Simulation summary

crystal	space group	case	method	remark	result
the gas-phase dissociative electron attachment e⁻ + IrCl3Br → IrCl3⁻ + Br	-	-	B2GP-PLYP-D3(BJ)//ωB97X-D3(BJ)	not checked against measurements; includes a large, rough spin-orbit shift; a ground state's spin is unsure	thermochemical threshold at 0 K -1.53 eV
tetragonal NiPdGe	#129	DFT-r2SCAN optimised crystal structure	HSE06 + Boltzmann transport with a constant relaxation time	the same calculation in r2SCAN missed its lab check on Hall coefficients for a constant mean free path; the mean Hall coefficient's sign depends on the scattering that is assumed	ordinary low-field Hall coefficient RH for B ∥ a at 295 K (negative for electrons) -2.04 ×10⁻¹⁰ m³/C; low-field ordinary Hall coefficient RH at 295 K for B ∥ c -0.261 ×10⁻¹⁰ m³/C; direction-averaged ordinary low-field Hall coefficient RH at 295 K (negative for electrons) -1.45 ×10⁻¹⁰ m³/C
Al/Co-terminated CoAl(110) with one Al atom 2.1 Å below the surface replaced by S	-	-	BEEF-vdW on rescaled rev-vdW-DF2 geometries	the same calculation in rev-vdW-DF2 missed its lab check on pure metals	substitution energy of S for Al (S referenced to gas-phase H2S minus H2, Al to solid Al) 1.87 eV; segregation energy E_seg with respect to the same type of site at a depth of 4.1 Å (negative if this site is favoured) -0.76 eV
amorphous HfO2 with 6.7 OH per nm²	-	reaction C3H9OSi* + H* → C3H10OSi at a full inhibitor layer of hexamethyldisilazane (bound by SiMe3(NHSiMe3) + H* → SiC3H9* + SiC3H11N; 2.5 per nm²), 1.19 nm² cell	transition-state theory on r2SCAN+rVV10	this method missed its lab check on layers' densities and losses; one patch of a glass that a learned potential made	Ea(forward, 250 °C) in the Arrhenius rate law 0.71 eV; common logarithm of the preexponential factor (in s⁻¹) of the forward rate constant at 250 °C 12.4; log10 of the forward rate constant in s⁻¹ at 250 °C 5.6; Arrhenius-form activation energy for release of the gaseous product from the surface at 250 °C 1.41 eV; log10(ν_des / s⁻¹) of the gaseous product at 250 °C 18.4; log10 k_des (k_des in s⁻¹) for the gaseous product at 250 °C 4.8
Pca21-phase Hf0.5Zr0.5O2 doped with 12.5% Y and 6.25% Ce (cation-site basis) and containing 3.12% compensating O vacancies (O-site basis)	-	at zero stress, single quasirandom Hf13Zr13Y4Ce2O62 supercell without domain walls, tensor axes: 1 long axis, 3 along P (P = 0 in fluorite)	r2SCAN+rVV10	the polar phase is strongly distorted; a more distorted form of the stress-free polar phase is lower; functionals disagree widely	clamped-ion piezoelectric constant e33 0.41 C/m2; e33^int -0.99 C/m2
α-cristobalite SiO2(101) with 4.9 single silanols per nm²	-	reaction O-H* + RuCpEt(CO)2 → O-Ru(C5H5)(CO)2* + C2H6 (first ligand exchange), 1.63 nm² cell	r2SCAN+rVV10	-	ZPE(TS) − ZPE(adsorbed state) -0.14 eV; zero-point correction to ETS, with the separated reactants as the zero of energy -0.14 eV; zero-point vibrational energy (ZPVE) correction to the adsorption energy of the reactant before it reacts 0.00 eV; ΔE_ZPE of the overall reaction, from separated reactants to separated products -0.04 eV
Si3N4(0001) (β phase, NH2: 6.0 nm⁻², NH: 6.0 nm⁻²)	-	N atom (in ClH3NSi; bonded to 2 H and Si; accepting an H bond from N) of the adsorbed product of the step N-SiHCl2* + NH3 → N-SiHCl(NH2)* + HCl (earlier: SiHCl3 binds at N-H and loses Cl as HCl), coverage = 0.67/nm2	r2SCAN ΔSCF on r2SCAN+rVV10 geometries	its lab check passed, but had no case like this; the product may have lower forms	N 1s XPS binding energy referred to the vacuum level of the surface before adsorption and calibrated to a single measured peak 403.39 eV; N 1s chemical shift referenced to the substrate's own N 1s line 2.97 eV; initial-state contribution to the N 1s core-level shift relative to the substrate peak 1.63 eV; core-hole screening contribution to the N 1s BE shift relative to the substrate signal 1.34 eV
amorphous Ga-Zn-O (Ga:Zn = 1:2) containing one interstitial O2 molecule	-	void-adjacent site where it sits as triplet O2 in charge state 0, neither O bonded to a metal	HSE06	a learned potential made the glass; not checked against measurements, and a related check on crystals missed; one site in one model; includes a lasting rearrangement of the glass	transition level ε(0/-2) measured down from the CBM 0.68 eV; transition level ε(-1/-2) measured down from the CBM 0.73 eV
unimolecular decomposition of GeBr3I(g) to GeBr2I(g) and Br(g)	-	-	ωB97M-V//ωB97X-D3(BJ)	not checked against measurements	ΔE_diss(0 K) 2.92 eV
RhCl(CO)2 + CO dissociation channel of the isolated RhCl(CO)3 molecule	-	-	PBE0-D3(BJ)//ωB97X-D3(BJ)	not checked against measurements	ΔE_diss(0 K) 1.39 eV
amorphous Al2O3 with 7.2 OH per nm²	-	reaction O-H* + MoCp2H2 → O-MoH2(C5H5)* + CpH (MoCp2H2 = bis(cyclopentadienyl)dihydridomolybdenum) at a full inhibitor layer of acetic acid (bound by AcOH + OH* → C2H3O2* + H2O; 5.4 per nm²), less one molecule per cell,, 1.11 nm² cell	optB88-vdW//r2SCAN+rVV10	not checked against measurements; one patch of a glass that a learned potential made; the reference layer relaxed to a lower form; the separated products may be too high; the slab has a lower form	net reaction energy with reactants and products at infinite separation 1.26 eV
the reaction NH3* + I* → NH2* + HI* on Ni-terminated δ-Ni2Si(100) (axes b < a < c)	-	-	r2SCAN+rVV10//rev-vdW-DF2	not checked against measurements	ΔrE for separately adsorbed species 1.71 eV